With DFT-r2SCAN, we obtain for Y$_{4}$RhIr$_{2}$(01$\bar{1}$2) surface (R$\bar{3}$m) (top layer half a layer of Rh, then 2 Y) an average surface stress (f$_{xx}$ + f$_{yy}$)/2 (positive in tension) of 2.7 N/m.

With r2SCAN+U, we obtain for AgFe(SeO$_{3}$)$_{2}$(100) surface (Pna2$_{1}$) (top layer O, then O, Se, O and Ag) a m$_{loc}$ of the uppermost Fe sites of 3.83 Bohr magnetons.

Calculations on As on P's site in SrCaP2 (P-62m) (site 2e at 0 0 0.19) with r2SCAN+rVV10 with HSE06 band edges yield a zero-phonon line for hole capture in charge state -1 of 0.98 eV, a reorganisation energy λ for hole capture by a centre of charge -1 of 0.56 eV, a mean phonon energy ħω for hole capture at q = -1 of 38 meV, a lower-bound estimate of the Huang–Rhys parameter S for hole trapping in charge state -1 of 14.7 and a classical hole capture barrier (q = -1) of 0.08 eV.

With r2SCAN with HSE06 band edges, we obtain for C on O's site in Na3AgO2 (Ibam) an unpaired-electron count n$_{unp}$ at a net charge of +1 of 1, an unpaired-electron count n$_{unp}$ at a net charge of 0 of 2 and an unpaired-electron count n$_{unp}$ at a net charge of -1 of 1.

With DFT-r2SCAN, we obtain for BaSi(PO4)2 (C2/m) an E$_{hull}$ of 0.0 meV/atom, a cohesion energy of 5.85 eV/atom and a ρ of 3.93 g/cc.

Calculations on the Br$_{\mathrm{Se}}$ defect in CdBe$_{2}$Se$_{3}$ (Fdd2) (16b (0.03 0.42 0.62), allowed μ$_{i}$ giving the lowest defect E$_{form}$) with r2SCAN with HSE06 band edges yield a defect formation energy ΔH$_{D}$,q (q = +1, E$_{F}$ = E$_{V}$) of -0.91 eV and a defect formation energy ΔH$_{D}$,q (q = -1, E$_{F}$ = E$_{V}$) of 4.80 eV.

With r2SCAN+U, we obtain for β-NiB$_{4}$O$_{7}$(010) surface (top layer O, then 2 B (out of B$_{2}$O$_{4}$), Ni, 4 O (out of B$_{2}$O$_{4}$) and 2 O) a vertical relaxation of surface oxygen (negative towards the centre of the slab) of -0.10 Å.

With DFT-r2SCAN, we obtain for a randomly substituted solid solution of Cr$_{x}$Mn$_{1-x}$As (x = 0.75) (P6$_{3}$/mmc) an average Cr–As bond length of 2.58 Å and an average Mn–As bond length of 2.59 Å.